Compound; Space group; Method; Interband ε2 (3 eV); Interband ε2 (5 eV)
Ge1 La12 Si6; Im3̄; DFT (r2SCAN); 12; 5.3
Cu1 Fe2 Rh1; P4/mmm; DFT (r2SCAN); 16; 6.8